bare TiN(100) surface, reaction Ru(EtCp)2 → C14H17Ru* + H* (by C-H scission, on the surface's metal atoms; Ru(EtCp)2 = bis(ethylcyclopentadienyl)ruthenium) at a full inhibitor layer of pivalic acid (bound by tBuCOOH → C5H9O2* + ½ H2; 3.9 per nm²), 1.78 nm² surface unit cell, gas-phase pressure of 10 Pa by transition-state theory on rev-vdW-DF2//r2SCAN+rVV10 (remark: not checked against measurements; from a constrained structure, not a true saddle; the reference layer relaxed to a lower form; with estimated vibrations) → log10 of the reaction probability per collision (250 °C) -30.5